Calculated properties

According to r2SCAN+rVV10, the (110) 180° domain wall in orthorhombic Pca21 Hf₀.₅Zr₀.₅O₂ (with the tetragonal pattern reversed and the polar layers shifted by half a cell, cations ordered in planes that alternate along c) (remark: not checked against measurements) has a cross-wall polarization change (O staying in its cation tetrahedron) of 107.8 μC/cm² and a dilatation normal to the domain wall of 1 pm. At the r2SCAN+rVV10 level, the (21-30) 180° domain wall in wurtzite CuI (an IDB* with a kink every 2½ cells, whose step moves those kinks) (remark: not checked against measurements) shows a polarisation change across the domain wall of 53.3 μC/cm². According to r2SCAN+rVV10, the 180° domain wall on (100) in polar orthorhombic (Pca21) ZrO2 (with the tetragonal pattern kept and the polar layers shifted by half a cell, strained across the polar axis by 0% along a and -1.5% along b) (remark: not checked against measurements) has a cross-wall polarization change (O staying in its cation tetrahedron) of 113.4 μC/cm² and a dilatation normal to the domain wall of 9 pm. At the r2SCAN level, the (010) 180° domain wall in orthorhombic Pca21 HfO₂ (with the tetragonal pattern reversed and the polar layers shifted by half a cell, at -1% biaxial strain across the polar axis) (remark: not checked against measurements) shows a cross-wall polarization change (O staying in its cation tetrahedron) of 110.9 μC/cm². According to r2SCAN+rVV10, the (10-10)-oriented 180° wall in LiTaO₃ (R3c) (the X wall, at -1% biaxial strain across the polar axis) (remark: not checked against measurements) has a polarisation change across the domain wall of 126.5 μC/cm², a dilatation normal to the domain wall of 1 pm and a largest Bloch-like polar displacement in the wall of 0.000 Å.